First-principles data

HSE06 on r2SCAN geometries run on amorphous-phase InGaZnO₄, Zn atom (bonded to 3 O and 1 H; to 4 O without the defect; 1.88 Å from the defect) at an O vacancy holding one H (charge +1; as H on metal; the missing O was bonded to 1 In and 3 Zn; nearest metals Zn at 1.9 Å, Zn at 2.0 Å, In at 2.0 Å, Zn at 2.8 Å and Zn at 3.3 Å) (remark: such values missed their lab check; a learned potential made the glass; includes a lasting rearrangement of the glass) finished: ⁶⁷Zn NMR quadrupolar coupling parameter C_Q = -23.7 MHz
hybrid DFT (HSE06) run on oxygen vacancy in amorphous In–Zn–O (In:Zn = 1:2), mean over 8 sampled sites with 1 In + 3 Zn around O, Fermi level at the conduction band bottom, relative to ½O₂ (remark: a learned potential made the glass; not checked against measurements) finished: energy required to form the defect in charge state +2 = 2.69 eV
transition-state theory on ωB97M-V with Lindemann falloff run on the gas-phase reaction Al(Me-amd)(CH3)2 → AlH(CH3)2 + CH3NC(CH3)NCH2, Me-amd: N,N'-dimethylacetamidinate (remark: this method missed its lab check on main-group rates; the saddle lies below the separated products; a bond opens before this saddle, over an unknown barrier) finished: log10(k_max / s⁻¹) at 300 °C in 100 Pa N₂, with k_max an upper bound on the rate constant = -9.1
PBEsol (partly with r2SCAN force constants) + T-matrix and Boltzmann transport run on bixbyite In₂O₃ (Ia3̄, cubic), Ga-on-In substitution (Ga(In)), In(S₆) site, q = +2, without phonon-carrier scattering, n_def = 1e20 cm⁻³ (remark: the same calculation in r2SCAN missed its lab check on dopants that give free carriers; the defect's scattering is probably a little low; rough, as an atom is too loosely held to be harmonic) finished: average inverse relaxation time for phonon-defect scattering at 0.5 THz = 0.22 ns⁻¹, average inverse relaxation time for phonon-defect scattering at 1 THz = 4.3 ns⁻¹, average inverse relaxation time for phonon-defect scattering at 1.5 THz = 32 ns⁻¹, average inverse relaxation time for phonon-defect scattering at 2 THz = 97 ns⁻¹, average inverse relaxation time for phonon-defect scattering at 3 THz = 120 ns⁻¹, average inverse relaxation time for phonon-defect scattering at 4 THz = 110 ns⁻¹
DD-PBE0 on HSE06 geometries run on monoclinic ZrO₂ (P2₁/c, monoclinic), La-on-Zr substitution (La(Zr)), charge +1, spin 1, about C1 symmetry, nucleus: O with 2 Zr at 2.05 to 2.24 Å, 1 O at 2.29 Å and 1 La at 2.36 Å, with the most spin, mean of 2 alike (remark: a lower, rearranged state exists) finished: isotropic hyperfine interaction with the oxygen-17 nucleus = -27.8 MHz, anisotropic part b of the ¹⁷O hyperfine interaction (A∥ = a_iso + 2b) = -39.4 MHz, ¹⁷O quadrupolar coupling constant C_Q = -8.35 MHz, spin density integrated over the atom's Voronoi cell = 0.492 electrons
r2SCAN + Boltzmann transport run on cubic PdAl₂ (Fm3̄m, cubic) (remark: this method missed its lab check) finished: carrier mean free path of the electrons at 295 K, as the ρλ product over the electron-phonon resistivity = 12.5 nm, electronic mean free path at 295 K, weighted by contribution to the current = 13.3 nm
PBE0-D3(BJ)//ωB97X-D3(BJ) run on gas-phase ion-pair formation e⁻ + SnMe(NMe2)3 → SnMe(NMe2)2⁺ + NMe2⁻ + e⁻ (remark: not checked against measurements) finished: thermochemical onset at 0 K = 8.02 eV
harmonic transition-state theory on optB88-vdW//rev-vdW-DF2 run on breakdown of W(CO)₅ already adsorbed on tungsten (110) into W(CO)₄* and CO* (remark: the same calculation in rev-vdW-DF2 missed its lab check on barriers) finished: log10(k_1/s⁻¹), forward step, T = 200 °C = 10.7, log10(k_1/s⁻¹), forward step, T = 300 °C = 11.0, log10(k_1/s⁻¹), forward step, T = 400 °C = 11.3, log10 of the reverse rate constant in s⁻¹ at 300 °C, per site at unit coverages = 10.7
a collision-limit estimate on PBE0-D3(BJ) with Lindemann falloff run on gas-phase reaction NbH3Cp2 → NbH2Cp2 + H (remark: not checked against measurements) finished: log10(k_max / s⁻¹) at 300 °C in 100 Pa N₂, with k_max an upper bound on the rate constant = -5.4
r2SCAN+rVV10 run on wurtzite-phase Al₀.₇₅Sc₀.₂₅N (0001) layer between two grounded Hf (0001) contacts, 8 cation planes across the film, ordered cation sublattice with zigzag chains of the minority species, film's in-plane lattice imposed on hcp Hf, no domain walls (remark: this method missed its lab check; an interface reacted; includes any change in the interface's bonding) finished: n-type Schottky barrier for P away from the electrode relative to P toward it = -0.80 eV, thick-film-scaled change in the interfacial barrier E_C − E_F on ferroelectric switching (P away from minus toward the electrode) = -0.77 eV, effective screening length λ_eff = -0.029 Å
LAK on r2SCAN geometries run on non-crystalline In-Zn oxide of metal composition In:Zn = 5:1, O atom (of a hydroxyl; neighbours Zn at 2.03 Å (which has 5 O), In at 2.15 Å (5 O), In at 2.30 Å (6 O); H at 0.966 Å; 0.97 Å from the defect) at an O vacancy holding two H (charge +2; as one H on metal and a hydroxyl; the missing O was bonded to 4 In and 1 Zn; nearest metals Zn at 2.0 Å, In at 2.3 Å, In at 2.6 Å, In at 2.7 Å and In at 2.8 Å) (remark: such values missed their lab check; a learned potential made the glass) finished: ¹⁷O QCC (C_Q) = -6.57 MHz, quadrupole asymmetry parameter η = 0.34
r2SCAN+rVV10 run on wurtzite-type ZnO with calcium substituted on 8.33% of the cation sites, (0001) film, biaxial strain ε = +2%, one Zn₄₄Ca₄O₄₈ quasirandom cell, no domain walls (remark: not checked against measurements) finished: piezoelectric coefficient e33 = 1.84 C m⁻², piezoelectric coefficient e31 = -0.52 C m⁻², piezoelectric coefficient e15 = -0.40 C m⁻², e31,f = -1.79 C m⁻²
a collision-limit estimate on ωB97M(2)//PBE0-D3(BJ) run on gas-phase reaction IrCp(CO)(thf) → IrCp(thf) + CO, thf: tetrahydrofuran (remark: not checked against measurements) finished: maximum possible log10 k∞ at 200 °C, k∞ in s⁻¹ = -12.7, maximum possible log10 k∞ at 300 °C, k∞ in s⁻¹ = -7.1, maximum possible log10 k∞ at 400 °C, k∞ in s⁻¹ = -3.3
PBEsol ΔSCF on HSE06 geometries run on Ge(110)–GeO₂ interface, mean line of the regular O atoms inside the amorphous GeO2 in a stack (remark: one small model of the interface) finished: binding energy of the oxygen 1s core level with respect to the top of the germanium valence band, calibrated on one measured line = 531.68 eV
DFT (r2SCAN) run on amorphous oxide with a metal composition of In:Ga:Zn = 2:2:1, In atom (bonded to 6 O; 2.65 Å from the defect) at interstitial H (charge +1; as a hydroxyl; nearest metals Zn at 2.4 Å, In at 2.6 Å, In at 2.7 Å, Zn at 2.8 Å and Ga at 2.9 Å) (remark: such values missed their lab check, which had only other elements; a learned potential made the glass) finished: indium-115 quadrupolar coupling C_Q = -244 MHz, quadrupole asymmetry parameter η = 0.52
DFT (r2SCAN) run on S replacing Ni at a (011) twin boundary in NiSi (MnP-type), solute coverage 1.51 atoms/nm² finished: minimum S–Ni separation = 2.18 Å, minimum S–Si separation = 2.20 Å, Bader charge q_B of the S impurity = -1.54 e, dilation normal to the GB plane relative to the clean GB = 0.14 Å
rev-vdW-DF2//r2SCAN+rVV10 run on clean Cu(111) surface, reaction [CH3O3S]* + Ru(tmm)(CO)3 → [CH3O3S]Ru(tmm)(CO)2* + CO (Ru(tmm)(CO)3 = tricarbonyl(trimethylenemethane)ruthenium) at a full inhibitor layer of methanesulfonic acid (bound by MeSO3H → CH3SO3* + ½ H2; 5.4 per nm²), cell footprint 1.48 nm² (remark: not checked against measurements; the reference layer relaxed to a lower form) finished: reaction energy from the separated reactants to the adsorbed products = 1.03 eV, ΔE, separated reactants → separated products = 1.20 eV
harmonic transition-state theory on optB88-vdW//rev-vdW-DF2 run on splitting of surface-bound COH into surface-bound CO and one hydrogen adatom on the (001) face of beta-Mo₂N terminated by molybdenum and nitrogen (remark: the same calculation in rev-vdW-DF2 missed its lab check on barriers) finished: log10(k_1/s⁻¹), forward step, T = 200 °C = 5.1, log10(k_1/s⁻¹), forward step, T = 300 °C = 6.6, log10(k_1/s⁻¹), forward step, T = 400 °C = 7.6, log10 of the reverse rate constant in s⁻¹ at 300 °C, per site at unit coverages = -1.3
harmonic transition-state theory on r2SCAN+rVV10//rev-vdW-DF2 run on SiH₂I* dissociation into SiHI* and H* on the Si-terminated C49-TiSi₂(021) surface (a < c < b) (remark: the same calculation in rev-vdW-DF2 missed its lab check on barriers) finished: log10(k_1/s⁻¹), forward step, T = 200 °C = 9.4, log10(k_1/s⁻¹), forward step, T = 300 °C = 10.1, log10(k_1/s⁻¹), forward step, T = 400 °C = 10.6, log10 of the reverse rate constant in s⁻¹ at 300 °C, per site at unit coverages = 6.9
optB88-vdW//rev-vdW-DF2 run on the reaction Mo(CO)6(g) + 2/3 Si3H8(g) → MoSi2(s) + 6 CO(g) + 8/3 H2(g) (remark: this method missed its lab check, putting depositions too far uphill) finished: electronic energy of reaction = 3.56 eV, Gibbs reaction energy at 200 °C, all gases at 1 bar each = -1.12 eV, Gibbs reaction energy at 300 °C, all gases at 1 bar each = -2.00 eV, Gibbs reaction energy at 400 °C, all gases at 1 bar each = -2.88 eV
PBEsol on HSE06 geometries run on Si, Si–Ge defect pair (Siᵢ–Ge(Si)), charge +1, spin 1/2, about Cs symmetry, nucleus: Si with 4 Si at 2.35 to 2.38 Å, 3.06 Å from the atom with the most spin, mean of 2 alike (remark: this charge is never the stable one; the isotropic part lacks core polarization) finished: isotropic HFCC of ²⁹Si = -13.4 MHz, ²⁹Si dipolar hyperfine coupling T (A∥ = a_iso + 2T) = -1.53 MHz
RPBE run on interstitial H at the metastable form of the coincidence interface of C54 TiSi2(001) with N-terminated TiN(111), one solute atom in 1.38 nm², cells matched 7:19 at the surfaces, in-plane twist 4.2°, TiN strains -3.1% and -3.6%, abc setting ordered shortest to longest (remark: not checked against measurements; an idealized interface, with no sites tried inside the TiN; the clean interface may be only metastable) finished: energy of the solute at its most stable segregation site minus that at an interstitial site in bulk TiSi₂ = -0.65 eV
HSE06 (relaxed in HSE06) run on interstitial O₂ in amorphous Ga-Zn-O (Ga:Zn = 1:2), site beside a cavity, triplet O₂ when q = 0, no metal–O bond at either end, n-type limit with E_F at the CBM, vs. O₂ gas (remark: a learned potential made the glass; not checked against measurements, and a related check on crystals missed; without dispersion; one site in one model) finished: energy required to form the defect in charge state 0 = 0.35 eV, energy required to form the defect in charge state -1 = -0.35 eV, energy required to form the defect in charge state -2 = -1.18 eV
hybrid DFT (HSE06) run on m-HfO₂, Cu interstitial (Cuᵢ), charge 0, spin 1/2, about C1 symmetry, nucleus: O with 1 Cu at 1.96 Å and 3 Hf at 2.11 to 2.16 Å, 1.96 Å from the atom with the most spin (remark: this charge is never the stable one) finished: isotropic hyperfine interaction with the oxygen-17 nucleus = -27.8 MHz, anisotropic part b of the ¹⁷O hyperfine interaction (A∥ = a_iso + 2b) = -11.1 MHz, ¹⁷O quadrupolar coupling constant C_Q = -1.79 MHz, η = 0.62, spin density integrated over the atom's Voronoi cell = 0.067 electrons, s-projected spin magnetization within the atom's PAW sphere = 0.003 electrons
rev-vdW-DF2//r2SCAN+rVV10 run on OH-terminated SiO₂(101) (α-cristobalite, single silanols, 4.9 OH nm⁻²), etch step (*O)2HfF2 + HF(g) → (*O)HfF3 + *OH (HF breaking the Hf-O back bond; once the site has reacted with 1 HF; Hf in place of the reacting Si atom; the site also has a dative bond to *OH), computational cell spanning 1.63 nm² in the surface plane (remark: r2SCAN+rVV10 missed its lab check on barriers; the saddle covers only part of the step) finished: forward barrier from the adsorbed state = 0.22 eV, E_TS (relative to separated reactants) = -0.42 eV, ΔE‡_rev (from an intermediate) = 0.25 eV, overall energy barrier (largest rise from any state to a later one) = 0.22 eV
r2SCAN+rVV10 run on XeF₂ adsorbed on the hydrogen-terminated Si₀.₅Ge₀.₅(100) surface with a (2×1) dimer reconstruction and a single H on each dimer atom, coverage 0.82 per nm², reacted: split into Xe (unbound), F (on Si) and F (on Ge), 2 Xe-F bonds opened (remark: not checked against measurements; one random arrangement of the alloy; other products may be lower) finished: E_ads for reactive adsorption from the gas phase (negative if exothermic) = -5.90 eV
ωB97X-D3(BJ) run on gaseous W(SiCl2F)F5 finished: molecular dipole moment = 0.42 D
DFT (r2SCAN) run on interstitially incorporated Al in amorphous Ru₃₇Ta₃₇N₂₆, initially placed in the largest voids and relaxed, averaged over sites (remark: not checked against measurements; a learned potential made the glass) finished: E_sol vs. bulk Al = 0.01 eV
RPBE//rev-vdW-DF2 run on the reaction Ru(EtCp)(dmpd)* → Ru(dmpd)* + (EtCp)* on Ru(0001) precovered with 7.5 O per nm², 1.59 nm² cell, dmpd: 2,4-dimethylpentadienyl (remark: DFT didn't follow the whole path; the clean surface's value is doubtful; it binds differently on the clean surface) finished: coverage-induced shift of the transition-state energy from its clean-surface value, both relative to the gas phase = 0.25 eV
DFT (r2SCAN) run on hexagonal AlN (P6₃mc, hexagonal), hexagonal wurtzite, stretched by the same strain along both axes in (0001), thickness unconstrained finished: small-strain biaxial modulus = 493 GPa
LAK ΔSCF on r2SCAN geometries run on amorphous In-Ga oxide (In:Ga = 3:1), In atom (with a share of the trapped electrons; neighbours O at 2.17, 2.25, 2.26, 2.28 and 2.42 Å; nearest metal In at 3.11 Å; 3.41 Å from the defect) at interstitial H (charge -1; as a hydroxyl; nearest metals In at 2.5 Å, In at 2.5 Å, In at 2.8 Å, In at 3.0 Å and In at 3.1 Å) (remark: not checked against measurements; a learned potential made the glass; it may ionize in a larger cell; metals trap two of the electrons, and in HSE06 such forms are almost never as stable as charge +1; includes a lasting rearrangement of the glass; without the cell's charged background, about 0.2 eV higher per unit of positive charge) finished: In 3d core-level shift (CLS) from the mean In binding energy in the pristine film = -0.28 eV
r2SCAN+rVV10 run on polar orthorhombic ZrO₂ (space group 29) with cation-site Y at 6.25% and compensating O vacancies on 1.56% of the O sublattice, (111)-oriented film at 0% epitaxial strain, biaxial, one Zr₃₀Y₂O₆₃ special quasirandom structure, uniform switching through the t-phase (remark: not checked against measurements) finished: ferroelectric switching barrier = 32.2 meV per formula unit, energy of the switched state relative to the initial state, with the dopant sites unchanged = 14.3 meV per formula unit, half the switched polarization along c = 48.0 μC/cm², out-of-plane P_s = 27.9 μC/cm²